According to optB88-vdW//rev-vdW-DF2, the reaction Ru(hfac)(CO)2* → Ru(hfac)(CO)* + CO* on Ru(0001) (hfac: hexafluoroacetylacetonate) (remark: the same calculation in rev-vdW-DF2 missed its lab check) has an activation energy from the adsorbed reactant of 0.52 eV.
At the RPBE//rev-vdW-DF2 level, cleavage of oxygen from surface-bound CH3O, with CH3 and O both staying adsorbed, on θ-CuAl2(001) terminated by aluminum shows an activation energy from the adsorbed reactant of 1.04 eV.
According to RPBE//rev-vdW-DF2, O–Si bond scission of SiO* to O* + Si* over Mo(321) (remark: the barrier may be too low, as DFT didn't follow the whole path) has an activation energy from the adsorbed reactant of 0.40 eV and a transition-state energy relative to the gas-phase reactant of -3.48 eV.
According to rev-vdW-DF2, the reaction CH2CNCH* → CH2CNC* + H* on Al-terminated RuAl(100) (remark: this method missed its lab check; the program warned about an electronic state; the barrier may be far too high, as the path may not begin at the reactant's lowest pose) has an activation energy from the adsorbed reactant of 1.42 eV.
According to optB88-vdW//rev-vdW-DF2, acac transfer from adsorbed Al(acac)Cl2 to the Al/Rh-terminated RhAl(110) surface to leave adsorbed AlCl2 (acac: acetylacetonate) (remark: the same calculation in rev-vdW-DF2 missed its lab check; DFT didn't follow the whole path) has an activation energy from the adsorbed reactant of 1.38 eV and a transition-state energy relative to the gas-phase reactant of -0.27 eV.
At the r²SCAN+rVV10//rev-vdW-DF2 level, the reaction Rh(acac)(cod)* → Rh(CH3C(O)CHC(CH2)O)(cod)* + H* on Rh(111) precovered with 5.7 NH per nm² (1.57 nm² cell, acac: acetylacetonate, cod: 1,5-cyclooctadiene) (remark: the same calculation in rev-vdW-DF2 missed its lab check on clean surfaces' barriers; the slab's lower magnetic state isn't used) shows an activation energy from the adsorbed reactant of 0.87 eV.
At the r²SCAN+rVV10//rev-vdW-DF2 level, the surface reaction cyclo[CH2CH2CH2CH2CH2]* → cyclo[CH2CH2CH2CH2CH]* + H* on a CsCl-type RuSi(110) surface terminated by both Ru and Si (remark: the same calculation in rev-vdW-DF2 missed its lab check) shows an activation energy from the adsorbed reactant of 1.09 eV and a transition-state energy relative to the gas-phase reactant of 0.44 eV.
At the r²SCAN+rVV10//rev-vdW-DF2 level, the reaction CCHCHCHC* → CHCHC* + CHC* on Si-terminated NiSi2(111) (remark: the same calculation in rev-vdW-DF2 missed its lab check; the surface itself rearranges) shows an activation energy from the adsorbed reactant of 1.20 eV.
At the rev-vdW-DF2 level, the reaction Ir(CH2CHCH2)* → Ir* + CH2CHCH2* on Ir(211) (remark: this method missed its lab check) shows an activation energy from the adsorbed reactant of 1.07 eV.
According to optB88-vdW//rev-vdW-DF2, the reaction Ta(N(CH3)2)2* → Ta(N(CH3)2)* + N(CH3)2* on N-terminated ε-TaN(10-11) (remark: the same calculation in rev-vdW-DF2 missed its lab check) has an activation energy from the adsorbed reactant of 0.70 eV.
According to rev-vdW-DF2, the reaction Ti(N(CH3)2)(NH3)* → Ti(N(CH3)2)(NH2)* + H* on N/Ti-terminated TiN(100) (remark: this method missed its lab check; the barrier may be too low, as DFT didn't follow the whole path) has an activation energy from the adsorbed reactant of 0.39 eV.
According to RPBE//rev-vdW-DF2, the elementary step cyclo[C(CH2CH3)(SiH2)CHCHCHCH]* → C5H4Et* + SiH2* on δ-Ni2Si(100) (Ni termination, cell axes b < a < c) has an activation energy from the adsorbed reactant of 1.00 eV.
At the rev-vdW-DF2 level, the reaction SiHBr3* → SiBr3* + H* on Si-terminated tetragonal WSi2(112) (remark: this method missed its lab check) shows an activation energy from the adsorbed reactant of 0.37 eV and a transition-state energy relative to the gas-phase reactant of -0.14 eV.
According to r²SCAN+rVV10//rev-vdW-DF2, the reaction PF2* → PF* + F* on Co/Si-terminated CoSi(100) (remark: the same calculation in rev-vdW-DF2 missed its lab check; the slab's lower magnetic state isn't used) has an activation energy from the adsorbed reactant of 0.58 eV.
According to RPBE//rev-vdW-DF2, the reaction AlCpCl2* → AlCl2* + (Cp)* on Al/Ni-terminated NiAl(110) has an activation energy from the adsorbed reactant of 0.55 eV and a transition-state energy relative to the gas-phase reactant of 0.24 eV.
At the rev-vdW-DF2 level, the formation of AlCl* and N(CH3)2* from Al(N(CH3)2)Cl* on the Al3Ti(110) surface terminated by aluminum (remark: this method missed its lab check) shows an activation energy from the adsorbed reactant of 0.97 eV.